Calculations on TlBiHg₂Br₄ in Cm with r²SCAN+rVV10 yield a theoretical least direct gap with spin-orbit coupling of 0.99 eV.

With r²SCAN, we obtain for AgNb(PO₄)₂ in C2/m a gap slope with pressure of -207 meV/GPa, a theoretical gap slope with log volume of 2.44 eV, a theoretical least direct gap slope with log volume of 2.23 eV and a hydrostatic bulk modulus of 11.8 GPa.

Calculations on YNi₂Al₅ in Immm with r²SCAN yield a resistivity times mean free path along worst axis of 16.1 ×10⁻¹⁶ Ω m².

Calculations on Co5Al in P-62m with r²SCAN yield a nearest neighbours (Co–Al) of 2.50 Å and a nearest neighbours (Co–Co) of 2.50 Å.

With r²SCAN, we obtain for YScB4 in Immm a mean Bader basin volume (Y) of 12.7 Å³, a mean Bader basin volume (Sc) of 10.1 Å³ and a mean Bader basin volume (B) of 11.0 Å³.

Calculations on CaCr₂(P₂O₇)₂ in P1 with HSE06 yield a theoretical least direct gap of 4.42 eV.

With r²SCAN, we obtain for Pt9Sn2Sb in P4/mmm (remark: metallic, and in good metals electrons carry most of the heat) a bulk over shear modulus of 4.16, a longitudinal sound speed of 4.02 km/s, a transverse sound speed of 1.71 km/s, a mean sound speed of 1.94 km/s, a Debye temperature of 227 K and a minimum lattice thermal conductivity of 0.64 W/(m K).

With r²SCAN, we obtain for La₄Rh₇Sb₆ in Im-3m a states at the Fermi level of 0.58 per eV per atom.